Relaxed structures from a DFT study of these cases:
- an O vacancy with added H and F near the interface of amorphous HfO2 on amorphous InGaZnO4
- an O vacancy near the interface of amorphous HfO2 on amorphous InGaZnO4

They can include metastable forms and reference structures, such as a clean host or a free molecule. Learned potentials proposed many of the starting structures, and made any amorphous part.

A periodic cell (FGa20HHf40In20O159Zn20), relaxed in r2SCAN:
261
Lattice="11 0 0 0 11 0 0 0 26.3517" pbc="T T T"
O 7.843 1.033 0.053
O 6.029 8.38 0.115
In 1.708 9.295 0.237
O 4.346 5.686 0.438
O 5.154 0.069 0.455
Ga 0.842 4.321 0.725
O 3.421 8.249 0.673
In 9.502 2.152 0.897
O 10.344 5.572 0.871
Zn 5.228 2.006 1.009
O 0.205 7.937 1.122
O 7.598 9.772 1.534
Zn 6.956 7.496 1.621
O 7.154 5.419 1.707
In 4.83 9.557 1.829
O 0.738 10.274 1.846
In 1.865 1.032 1.917
In 9.678 9.566 1.867
O 0.726 2.827 1.982
O 1.815 5.349 1.999
Zn 7.265 0.591 2.093
O 3.642 2.149 2.194
Ga 8.974 5.503 2.231
In 3.624 6.578 2.218
O 8.776 7.454 2.29
O 6.619 2.416 2.354
Ga 0.644 6.767 2.492
O 9.268 0.815 2.616
O 9.206 3.651 2.64
O 5.33 7.74 2.801
O 3.195 10.442 2.831
Zn 2.949 3.761 2.93
Zn 6.184 4.197 2.951
O 1.985 7.814 3.145
O 5.83 10.856 3.4
O 4.489 4.885 3.487
O 10.433 5.924 3.636
Ga 1.617 9.607 3.583
Zn 4.223 0.941 3.717
In 0.092 3.845 3.787
Zn 8.149 2.456 3.879
O 10.327 9.283 3.929
O 1.22 0.613 4.082
O 7.617 6.007 4.525
In 9.102 7.604 4.524
In 10.189 0.369 4.595
O 1.978 3.984 4.606
In 5.751 7.194 4.783
Ga 6.824 10.384 4.851
O 6.743 3.299 5.01
O 3.644 6.793 5.007
O 7.275 8.655 4.971
O 8.156 0.702 5.191
O 10.156 2.629 5.167
O 3.739 1.764 5.39
O 2.084 9.438 5.442
In 3.624 4.782 5.604
Ga 7.237 4.831 5.888
In 2.031 0.621 6.079
Zn 5.444 2.144 6.07
Ga 3.003 8.021 6.167
O 5.974 0.096 6.337
O 5.619 5.605 6.394
O 9.944 7.516 6.458
O 10.992 10.767 6.497
O 4.77 8.487 6.713
Zn 0.374 8.828 6.765
Ga 10.622 3.061 6.907
Ga 7.783 0.97 7.078
O 0.121 4.773 7.331
O 8.351 4.929 7.351
O 1.821 7.478 7.447
Ga 4.9 10.148 7.504
O 1.014 1.953 7.567
Ga 9.805 6.087 7.562
O 6.503 2.239 7.691
O 3.197 4.418 7.666
O 3.17 10.79 7.728
O 9.217 2.174 7.774
Zn 5.684 7.058 7.751
O 8.532 10.552 7.966
Zn 1.71 5.681 8.146
In 10.417 0.417 8.46
Zn 2.25 2.734 8.753
O 7.282 7.415 8.753
In 7.772 3.533 8.889
O 0.623 9.553 8.851
O 5.758 10.408 9.084
O 4.567 6.506 9.242
Ga 2.4 10.05 9.25
Ga 4.313 4.598 9.28
O 10.44 6.574 9.302
Zn 5.594 1.407 9.438
In 7.673 9.334 9.446
O 4.025 2.696 9.514
O 6.146 4.566 9.953
Ga 0.05 8.225 10.02
O 3.678 8.934 9.957
O 2.471 5.49 10.101
O 7.216 2.111 10.326
O 9.269 4.017 10.268
O 2.079 0.342 10.467
O 10.065 0.889 10.496
In 6.415 6.616 10.542
O 1.416 2.919 10.643
Ga 3.257 7.195 10.551
O 9.428 8.772 10.642
Ga 9.74 5.693 10.81
Ga 4.945 9.864 11.067
O 1.494 7.901 11.15
O 5.083 0.695 11.289
O 6.448 8.671 11.284
In 8.002 0.437 11.396
In 3.318 1.773 11.447
In 10.443 2.774 11.442
Zn 0.57 0.106 11.593
Ga 1.856 4.47 11.579
O 8.265 6.339 11.731
Zn 6.661 3.13 11.844
O 0.084 5.074 11.91
O 4.608 6.714 11.937
O 3.609 3.88 11.999
In 8.898 8.412 12.633
O 4.208 9.405 12.735
O 0.086 9.699 12.755
Ga 4.468 5.168 12.9
O 7.604 1.848 12.992
Ga 1.113 8.179 13.033
O 10.872 1.503 13.061
O 6.19 4.454 13.139
O 8.255 10.335 13.236
O 2.726 0.993 13.309
Zn 5.548 8.194 13.308
O 10.501 7.221 13.406
O 1.418 3.813 13.512
Zn 7.788 5.613 13.534
O 2.115 6.544 13.48
F 9.52 4.377 13.925
O 7.351 7.566 13.935
Zn 10.143 10.812 13.998
Hf 0.393 5.498 14.112
Zn 3.344 10.297 14.133
Hf 1.442 2.032 14.403
Hf 7.418 0.908 14.749
O 4.303 5.405 14.743
O 1.914 8.742 14.733
H 7.498 7.73 14.896
O 5.645 2.22 15.18
O 4.81 8.102 15.232
Hf 3.065 7.053 15.304
Hf 5.752 4.179 15.416
O 0.67 0.269 15.514
O 7.485 5.103 15.45
O 8.973 10.87 15.599
O 6.002 10.78 15.743
O 8.464 2.341 15.768
O 10.271 5.889 15.824
O 2.868 2.508 15.852
O 0.115 2.813 15.861
O 1.726 5.53 15.873
O 3.337 10.618 16.051
Hf 9.21 4.206 16.223
Hf 4.471 1.203 16.55
Hf 10.074 1.165 16.651
O 7.55 8.169 16.726
Hf 1.332 9.683 16.678
Hf 5.787 9.014 16.762
O 2.429 7.8 17.139
O 10.806 8.214 17.084
Hf 1.76 3.33 17.426
O 5.499 4.322 17.363
Hf 0.587 6.355 17.42
O 10.868 4.284 17.672
O 8.286 4.635 17.92
O 5.105 7.367 17.904
O 10.454 10.563 17.884
O 5.806 1.445 18.053
Hf 9.038 8.794 18.071
O 9.307 1.987 18.34
O 3.443 2.299 18.281
Hf 6.668 6.052 18.265
O 2.236 10.227 18.334
O 1.002 1.867 18.494
O 5.066 9.889 18.531
O 2.087 5.129 18.558
O 7.923 10.395 18.595
Hf 3.503 8.482 19.034
O 8.079 7.231 19.116
Hf 5.181 3.181 19.177
Hf 9.782 3.802 19.333
O 10.556 6.099 19.29
Hf 9.6 0.425 19.671
Hf 2.5 0.818 19.667
O 1.625 7.757 19.686
Hf 6.263 0.215 19.764
O 5.785 5.273 19.78
O 9.94 8.854 19.965
O 6.808 2.504 20.177
O 4.515 1.25 20.368
Hf 1.35 5.753 20.368
O 8.548 4.823 20.502
O 0.458 0.16 20.597
O 2.95 9.91 20.608
O 0.397 4.005 20.695
O 4.217 7.566 20.664
O 9.631 2.224 20.796
O 4.119 3.801 20.805
Hf 9.226 6.74 20.864
O 8.055 0.165 20.955
Hf 0.74 9.104 21.04
O 2.219 1.976 21.358
O 5.936 9.892 21.445
Hf 4.615 5.693 21.645
O 0.117 7.005 21.739
Hf 7.518 3.539 21.759
O 7.854 7.807 21.849
Hf 0.338 2.226 21.892
O 2.496 5.905 21.995
Hf 4.084 2.306 22.323
O 6.465 5.173 22.315
Hf 4.132 9.202 22.267
Hf 7.85 9.757 22.412
O 2.035 8.667 22.595
O 10.033 9.531 22.554
O 3.986 0.2 22.835
O 8.918 5.597 22.844
O 6.121 2.409 22.866
O 5.042 7.361 23.096
O 4.102 4.267 23.225
O 8.669 2.875 23.288
O 0.571 0.794 23.445
O 0.373 3.387 23.52
Hf 1.487 6.943 23.464
Hf 7.226 6.691 23.562
O 8.48 0.081 24.017
O 7.219 8.73 24.122
O 3.219 2.092 24.287
Hf 9.644 4.414 24.367
Hf 10.362 10.393 24.376
O 3.923 9.245 24.508
O 6.086 0.281 24.552
Hf 7.258 1.983 24.594
O 0.056 6.006 24.602
O 2.915 6.326 24.705
Hf 4.088 0.222 24.873
O 5.866 5.822 24.895
O 0.578 8.606 24.884
Hf 1.163 2.037 25.007
Hf 3.965 4.327 25.195
O 8.465 6.315 25.251
Hf 4.553 7.399 25.327
O 8.195 3.591 25.636
O 5.53 3.032 25.72
Hf 7.236 10.007 25.797
O 10.755 0.777 25.909
O 10.711 3.317 25.922
Hf 10.123 7.256 25.884
O 9.268 9.228 25.91
O 2.223 3.667 26.009
O 2.346 0.371 26.108
Zn 6.816 4.821 26.266

A periodic cell (FGa20HHf40In20O159Zn20), relaxed in r2SCAN:
261
Lattice="11 0 0 0 11 0 0 0 26.3517" pbc="T T T"
O 7.858 1.03 0.028
O 6.047 8.377 0.098
In 1.714 9.289 0.253
O 5.154 0.063 0.444
O 4.357 5.684 0.43
Ga 0.842 4.325 0.724
O 3.434 8.244 0.665
In 9.502 2.166 0.903
O 10.332 5.564 0.857
Zn 5.223 2.006 1.004
O 0.221 7.926 1.122
O 7.598 9.785 1.524
Zn 6.959 7.501 1.623
O 7.159 5.432 1.705
In 4.83 9.563 1.832
O 0.73 10.277 1.839
In 1.858 1.035 1.926
In 9.677 9.572 1.871
O 0.713 2.823 1.966
O 1.813 5.353 1.994
Zn 7.265 0.6 2.089
O 3.64 2.15 2.186
Ga 8.978 5.516 2.233
In 3.633 6.569 2.221
O 6.639 2.429 2.302
O 8.786 7.472 2.27
Ga 0.66 6.776 2.509
O 9.264 0.825 2.616
O 9.212 3.662 2.629
O 5.333 7.748 2.793
O 3.188 10.44 2.823
Zn 6.188 4.192 2.944
Zn 2.966 3.759 2.95
O 2.002 7.824 3.148
O 5.827 10.867 3.389
O 4.496 4.902 3.462
O 10.432 5.939 3.634
Ga 1.609 9.612 3.594
Zn 4.209 0.934 3.718
In 0.095 3.853 3.779
Zn 8.172 2.456 3.863
O 10.34 9.288 3.926
O 1.224 0.612 4.079
O 7.623 6.017 4.507
In 9.103 7.618 4.525
In 10.193 0.378 4.595
O 1.974 3.987 4.609
In 5.747 7.184 4.771
Ga 6.822 10.39 4.838
O 6.755 3.296 4.964
O 3.641 6.775 5.03
O 7.27 8.661 4.972
O 8.161 0.697 5.19
O 10.162 2.637 5.161
O 3.723 1.765 5.382
O 2.078 9.443 5.454
In 3.625 4.753 5.634
Ga 7.248 4.822 5.855
Zn 5.431 2.182 6.037
In 2.026 0.637 6.091
Ga 2.998 8.018 6.169
O 5.976 0.114 6.322
O 5.614 5.557 6.372
O 9.933 7.561 6.469
O 10.987 10.787 6.498
O 4.763 8.49 6.722
Zn 0.388 8.85 6.773
Ga 10.621 3.095 6.897
Ga 7.77 1.001 7.06
O 8.363 4.921 7.318
O 0.107 4.805 7.356
O 1.833 7.509 7.485
Ga 4.902 10.163 7.481
O 1 1.978 7.596
Ga 9.782 6.122 7.56
O 9.212 2.189 7.746
O 6.477 2.272 7.669
O 3.166 4.43 7.733
Zn 5.625 7.001 7.708
O 3.187 10.813 7.745
O 8.526 10.626 8.026
Zn 1.696 5.709 8.159
In 10.44 0.465 8.459
O 7.278 7.289 8.646
Zn 2.224 2.759 8.803
In 7.783 3.534 8.845
O 0.638 9.611 8.853
O 5.808 10.406 9.048
In 7.65 9.215 9.224
O 4.591 6.486 9.271
O 10.426 6.646 9.298
Ga 2.419 10.076 9.268
Zn 5.57 1.404 9.397
Ga 4.271 4.594 9.351
O 4.015 2.701 9.566
Ga 10.988 8.315 10.012
O 3.688 8.958 10.015
O 6.135 4.491 10.11
O 7.262 2.014 10.225
O 9.267 3.998 10.242
O 2.494 5.501 10.191
O 2.098 0.399 10.457
O 10.068 0.945 10.51
In 6.412 6.626 10.522
Ga 3.236 7.222 10.573
O 9.367 9.009 10.552
O 1.45 2.962 10.733
Ga 9.717 5.692 10.756
O 1.437 7.937 11.132
O 6.572 8.776 11.105
Ga 5.007 9.868 11.077
O 5.098 0.701 11.262
In 8.109 0.577 11.403
In 3.346 1.797 11.483
In 10.467 2.843 11.478
O 8.248 6.407 11.52
Zn 0.608 0.172 11.598
Zn 6.679 3.252 11.692
Ga 1.867 4.515 11.694
O 0.033 5.1 11.927
O 4.62 6.797 11.937
O 3.645 3.906 12.124
In 8.632 8.343 12.438
O 0.108 9.756 12.714
O 4.368 9.463 12.8
O 7.458 1.975 12.945
Ga 4.451 5.287 12.926
Ga 1.027 8.192 13.004
O 10.783 1.524 13.089
O 8.164 10.393 13.075
O 6.264 4.625 13.19
H 6.933 5.341 13.168
O 2.654 1.011 13.315
O 2.045 6.545 13.432
O 10.388 7.293 13.429
Zn 5.614 8.265 13.502
O 1.339 3.847 13.567
O 7.31 7.572 13.833
Zn 10.044 10.748 13.917
F 9.549 4.304 14.096
Hf 0.248 5.552 14.1
Zn 3.317 10.315 14.101
Hf 1.355 2.04 14.417
Hf 7.281 0.977 14.675
O 1.887 8.761 14.701
O 4.266 5.445 14.774
O 5.561 2.286 15.163
Zn 8.359 6.992 15.285
Hf 2.991 7.083 15.279
O 4.736 8.146 15.339
O 0.567 0.249 15.501
Hf 5.729 4.247 15.478
O 8.835 10.882 15.465
O 5.928 10.798 15.717
O 8.314 2.363 15.764
O 7.386 5.255 15.775
O 1.543 5.647 15.825
O 2.769 2.523 15.878
O 0.021 2.744 15.93
O 10.025 6.028 15.864
O 3.237 10.681 16.018
Hf 9.177 4.15 16.28
Hf 4.41 1.227 16.542
Hf 9.935 1.098 16.585
O 7.656 8.164 16.726
Hf 1.334 9.725 16.658
Hf 5.845 9.015 16.78
O 2.422 7.805 17.138
O 10.796 8.245 17.102
O 5.376 4.269 17.396
Hf 1.7 3.308 17.477
Hf 0.587 6.412 17.486
O 10.844 4.352 17.617
O 5.2 7.356 17.91
O 10.422 10.583 17.869
O 5.764 1.424 18.037
O 8.287 4.53 18.018
Hf 9.064 8.782 18.169
O 9.305 1.999 18.301
O 3.395 2.25 18.281
Hf 6.696 5.972 18.273
O 2.21 10.258 18.329
O 2.071 5.127 18.54
O 5.056 9.874 18.497
O 7.902 10.375 18.571
O 0.95 1.978 18.691
Hf 3.514 8.473 19.028
O 8.092 7.173 19.122
Hf 5.139 3.137 19.193
Hf 9.831 3.796 19.346
O 10.558 6.072 19.323
O 1.61 7.74 19.646
Hf 9.628 0.464 19.659
Hf 2.491 0.81 19.7
Hf 6.27 0.218 19.765
O 5.814 5.192 19.794
O 9.948 8.83 19.999
O 6.788 2.433 20.162
O 4.497 1.235 20.369
Hf 1.382 5.75 20.399
O 0.458 0.13 20.601
O 8.595 4.774 20.552
O 4.216 7.526 20.632
O 2.96 9.879 20.593
O 0.423 4.024 20.741
O 9.645 2.223 20.787
O 4.082 3.788 20.81
O 8.082 0.153 20.927
Hf 9.239 6.697 20.92
Hf 0.751 9.09 21.059
O 2.218 1.949 21.401
O 5.946 9.895 21.422
Hf 7.495 3.495 21.733
Hf 4.634 5.672 21.659
O 0.152 6.996 21.744
O 7.848 7.806 21.826
Hf 0.343 2.233 21.914
O 2.52 5.911 22.017
Hf 4.079 2.294 22.343
O 6.495 5.154 22.319
Hf 4.149 9.193 22.268
Hf 7.877 9.752 22.399
O 2.054 8.665 22.595
O 10.053 9.51 22.557
O 3.992 0.182 22.832
O 6.115 2.382 22.851
O 8.962 5.67 22.857
O 5.058 7.352 23.074
O 4.122 4.259 23.231
O 8.658 2.906 23.273
O 0.569 0.796 23.447
O 0.377 3.392 23.527
Hf 1.498 6.95 23.494
Hf 7.237 6.698 23.563
O 8.495 0.081 23.992
O 7.234 8.734 24.103
O 3.223 2.077 24.288
Hf 9.648 4.423 24.377
Hf 10.366 10.391 24.386
O 6.092 0.282 24.546
O 3.943 9.231 24.495
Hf 7.252 1.992 24.601
O 0.068 6.004 24.616
O 2.93 6.32 24.706
Hf 4.091 0.208 24.877
O 5.877 5.824 24.887
O 0.592 8.599 24.886
Hf 1.167 2.029 25.019
Hf 3.973 4.328 25.206
O 8.465 6.307 25.255
Hf 4.568 7.396 25.337
O 8.2 3.593 25.634
O 5.537 3.023 25.701
Hf 7.242 10.011 25.791
O 10.757 0.774 25.908
O 10.713 3.317 25.912
Hf 10.125 7.254 25.896
O 9.274 9.226 25.902
O 2.227 3.666 26.004
O 2.348 0.362 26.099
Zn 6.837 4.84 26.266

A periodic cell (FGa20HHf40In20O159Zn20, charge +2), relaxed in HSE06:
261
Lattice="11 0 0 0 11 0 0 0 26.3517" pbc="T T T"
O 7.869 1.05 0.02
O 6.054 8.427 0.085
In 1.695 9.356 0.236
O 4.355 5.738 0.419
O 5.164 0.097 0.464
Ga 0.866 4.353 0.729
O 3.414 8.306 0.652
In 9.483 2.185 0.873
O 10.394 5.643 0.873
Zn 5.223 2.034 0.996
O 0.173 8.015 1.124
O 7.669 9.796 1.496
Zn 6.971 7.524 1.59
O 7.18 5.452 1.678
In 4.824 9.585 1.812
In 1.886 1.063 1.944
In 9.7 9.571 1.891
O 0.744 10.322 1.868
O 0.814 2.884 2.018
O 1.837 5.402 1.985
Zn 7.263 0.596 2.069
O 3.662 2.168 2.221
Ga 8.999 5.535 2.203
In 3.618 6.624 2.175
O 6.633 2.441 2.325
O 8.771 7.468 2.325
Ga 0.636 6.8 2.462
O 9.25 3.697 2.603
O 9.24 0.917 2.662
O 5.327 7.765 2.763
O 3.213 10.466 2.833
Zn 2.949 3.801 2.91
Zn 6.177 4.222 2.87
O 1.982 7.844 3.123
O 5.869 10.855 3.405
O 4.511 4.926 3.473
O 10.457 5.95 3.633
Ga 1.654 9.632 3.581
Zn 4.253 0.95 3.719
Zn 8.183 2.468 3.807
In 0.107 3.882 3.786
O 10.281 9.305 3.946
O 1.232 0.605 4.113
O 7.625 5.977 4.532
In 9.092 7.599 4.527
In 10.206 0.381 4.605
O 1.997 4.014 4.609
In 5.765 7.126 4.704
Ga 6.844 10.349 4.855
O 6.811 3.223 5.028
O 3.678 6.821 5.016
O 7.242 8.606 4.989
O 10.191 2.656 5.163
O 8.203 0.606 5.264
O 3.768 1.708 5.426
O 2.101 9.446 5.446
In 3.62 4.815 5.584
Ga 7.249 4.779 5.87
In 2.052 0.598 6.094
Zn 5.496 2.102 6.054
Ga 3.025 8.038 6.173
O 5.612 5.531 6.343
O 6.007 0.059 6.353
O 9.914 7.505 6.475
O -0.001 10.762 6.516
Zn 0.375 8.813 6.747
O 4.761 8.474 6.776
Ga 10.631 3.06 6.903
Ga 7.801 0.928 7.102
O 8.347 4.871 7.35
O 0.091 4.766 7.402
O 1.819 7.471 7.419
Ga 4.914 10.138 7.517
O 1.022 1.947 7.57
Ga 9.761 6.078 7.579
O 6.521 2.197 7.718
O 3.206 4.417 7.653
Zn 5.662 6.976 7.689
O 9.245 2.144 7.771
O 3.192 10.774 7.768
Zn 1.718 5.68 8.111
O 8.549 10.601 8.136
In 10.475 0.427 8.472
Zn 2.262 2.745 8.74
O 7.286 7.245 8.688
In 7.804 3.463 8.883
O 0.636 9.566 8.85
O 5.845 10.374 9.059
O 4.597 6.458 9.221
Ga 4.318 4.578 9.272
O 10.335 6.621 9.33
In 7.652 9.163 9.26
Ga 2.412 10.046 9.292
Zn 5.579 1.369 9.435
O 4.028 2.708 9.527
O 6.166 4.485 10.008
Ga 10.976 8.276 10.004
O 3.687 8.943 10.033
O 2.471 5.504 10.084
O 7.248 1.984 10.309
O 9.225 3.961 10.323
O 2.027 0.377 10.441
O 10.092 0.943 10.506
In 6.39 6.599 10.542
Ga 3.256 7.185 10.529
O 1.456 2.955 10.648
O 9.36 8.938 10.566
Ga 9.701 5.657 10.801
O 1.446 7.93 11.088
O 6.579 8.736 11.079
Ga 5.025 9.821 11.102
O 4.988 0.662 11.222
In 3.28 1.79 11.447
In 8.234 0.672 11.497
In 10.541 2.845 11.484
Ga 1.881 4.525 11.587
Zn 0.612 0.133 11.676
Zn 6.632 3.236 11.747
O 8.229 6.336 11.657
O 4.6 6.718 11.845
O 0.077 5.04 11.865
O 3.577 3.887 12.067
In 8.781 8.385 12.531
O 0.027 9.681 12.727
O 4.485 9.446 12.847
Ga 4.47 5.226 12.879
O 7.452 1.942 13
Ga 1.053 8.142 12.961
O 8.183 10.375 13.03
O 10.729 1.491 13.067
O 6.178 4.519 13.132
O 2.55 0.951 13.243
O 10.455 7.194 13.293
O 2.096 6.501 13.375
O 1.296 3.756 13.54
Zn 7.707 5.758 13.591
Zn 5.754 8.389 13.701
F 9.489 4.399 13.922
O 7.45 7.648 13.951
Zn 3.332 10.312 14.049
Zn 10.043 10.72 13.997
Hf 0.356 5.512 14.087
Hf 1.32 1.991 14.444
O 1.94 8.733 14.603
Hf 7.224 0.991 14.729
O 4.295 5.448 14.721
O 5.495 2.238 15.211
Hf 3.081 7.089 15.241
Hf 5.712 4.202 15.418
O 4.814 8.128 15.428
O 0.453 0.202 15.531
O 7.449 5.091 15.471
O 8.75 10.873 15.481
H 7.742 7.678 15.7
O 5.856 10.781 15.714
O 8.301 2.357 15.779
O 1.69 5.632 15.798
O 10.238 5.9 15.806
O 2.72 2.461 15.889
O 10.975 2.735 15.898
O 3.153 10.686 15.959
Hf 9.179 4.215 16.214
Hf 9.838 1.131 16.598
Hf 4.371 1.167 16.596
Hf 1.397 9.666 16.582
O 7.614 7.873 16.663
Hf 5.9 9.128 16.964
O 2.437 7.821 17.089
O 10.789 8.255 17.086
O 5.462 4.371 17.364
Hf 0.584 6.375 17.38
Hf 1.68 3.275 17.494
O 10.864 4.32 17.629
O 8.295 4.67 17.923
O 10.048 10.611 17.947
O 5.812 1.495 18.017
O 5.202 7.51 18.056
Hf 9.039 8.739 18.155
O 9.286 2.079 18.323
O 3.401 2.26 18.284
Hf 6.675 6.042 18.278
O 7.345 9.927 18.277
O 2.029 10.263 18.321
O 4.745 10.1 18.389
O 2.071 5.115 18.514
O 0.918 1.904 18.68
Hf 3.473 8.501 19.034
Hf 5.168 3.19 19.181
O 8.075 7.197 19.151
Hf 9.802 3.878 19.325
O 10.564 6.09 19.286
O 1.628 7.757 19.648
Hf 6.228 0.233 19.67
Hf 9.8 0.609 19.703
Hf 2.507 0.797 19.707
O 5.79 5.245 19.788
O 9.965 8.785 19.96
O 6.791 2.488 20.179
Hf 1.381 5.78 20.343
O 4.516 1.26 20.353
O 8.556 4.841 20.513
O 8.132 0.029 20.609
O 2.953 9.906 20.579
O 0.526 0.158 20.651
O 0.416 4.064 20.709
O 4.209 7.592 20.665
O 9.662 2.306 20.839
O 4.12 3.811 20.807
Hf 9.249 6.746 20.893
Hf 0.754 9.088 21.046
O 2.242 1.998 21.375
O 5.964 9.962 21.393
Hf 4.628 5.708 21.649
Hf 7.497 3.573 21.741
O 0.162 7.03 21.728
O 7.867 7.849 21.821
Hf 0.389 2.338 21.933
O 2.513 5.915 21.981
Hf 4.102 2.322 22.328
O 6.487 5.218 22.318
Hf 4.159 9.218 22.258
Hf 7.876 9.795 22.323
O 10.055 9.576 22.51
O 2.069 8.68 22.578
O 4.006 0.216 22.828
O 8.953 5.688 22.843
O 6.137 2.429 22.86
O 5.067 7.402 23.08
O 4.127 4.285 23.22
O 8.657 2.973 23.281
O 0.571 0.871 23.452
Hf 7.244 6.749 23.549
Hf 1.52 6.959 23.451
O 0.397 3.462 23.556
O 8.486 0.155 23.912
O 7.249 8.803 24.05
O 3.23 2.107 24.285
Hf 10.354 10.45 24.343
Hf 9.654 4.473 24.377
O 3.946 9.272 24.485
O 6.093 0.332 24.566
Hf 7.266 2.027 24.584
O 0.082 6.055 24.596
O 2.949 6.346 24.683
Hf 4.1 0.243 24.866
O 5.891 5.882 24.886
O 0.602 8.663 24.875
Hf 1.18 2.064 25.034
Hf 3.974 4.371 25.186
O 8.497 6.349 25.242
Hf 4.566 7.439 25.319
O 8.226 3.611 25.647
O 5.543 3.088 25.722
O 9.273 9.265 25.828
Hf 7.259 10.038 25.76
O 10.757 0.805 25.903
O 10.725 3.349 25.95
Hf 10.148 7.32 25.852
O 2.243 3.699 26.008
O 2.356 0.407 26.121
Zn 6.837 4.85 26.236
